Formula, Case, Theory, Remark, ΔE‡ from the separately adsorbed reactants [eV]
reaction Rh(C2H4)2(Cp)* + H* → Rh(C2H4)2* + CpH* on Rh(211) precovered with 11.2 H per nm², slab area 1.78 × 10⁻¹⁴ cm² per cell, RPBE//rev-vdW-DF2, "an adsorbate's ring lies on the surface, and has nearly left its metal; an adsorbed state may be short-lived; only an estimate, as no saddle converged", 0.55